Computed values

ZrBr₄_ads + H_ads → ZrBr₃_ads + HBr_ads on the Al-terminated D023-ZrAl₃(110) surface | r2SCAN+rVV10//rev-vdW-DF2 (remark: this method puts whole depositions too far uphill) | reaction energy (each species adsorbed separately): 2.46 eV
surface step HI* + Cl* → HCl* + I* on an Ru(0001) slab carrying 5.9 preadsorbed Cl atoms per nm², supercell area of 1.02 nm² | r2SCAN+rVV10//rev-vdW-DF2 (remark: not checked against measurements) | reaction energy (each species adsorbed separately): -0.56 eV